When a surface Si atom (bonded to 3 Si, and to N of the adsorbate; 0.2 Å below the adsorbate-free surface's top heavy atom) beside the adsorbed product of the step SiMe3(NMe2) → SiMe3* + NMe2* on clean Si(100)-p(2×2) with buckled dimers (0.85 nm⁻² coverage) is calculated with r2SCAN ΔSCF on r2SCAN+rVV10 geometries (remark: its lab check passed, but had no case like this; the product may have lower forms), the EB(Si 2p3/2) (adsorbate-free surface E_vac = 0, calibrated to one experimental line) is 104.69 eV, the EB(Si 2p3/2) − EB(substrate Si 2p3/2) is 0.44 eV, the Si 2p3/2 core-level shift excluding final-state screening, relative to the same line of the substrate is 0.16 eV and the ΔBE_final(Si 2p3/2) vs. substrate peak is 0.28 eV. We ran r2SCAN ΔSCF on r2SCAN+rVV10 geometries on a Si atom (bonded to 3 C and N) of intact adsorbed trimethyl(pyrrolidino)silane on SiO2 (amorphous, dried, strained and exposed Si, free OH: 1.4/nm²) (0.69 nm⁻² coverage) (remark: its lab check passed, but had no case like this; one small patch, and a learned potential made the glass; the surface is metastable, as it has a lower form) and found that its EB(Si 2p3/2) (adsorbate-free surface E_vac = 0, calibrated to one experimental line) is 107.23 eV, its EB(Si 2p3/2) − EB(substrate Si 2p3/2) is -1.58 eV, its Si 2p3/2 core-level shift excluding final-state screening, relative to the same line of the substrate is -1.09 eV and its ΔBE_final(Si 2p3/2) vs. substrate peak is -0.49 eV.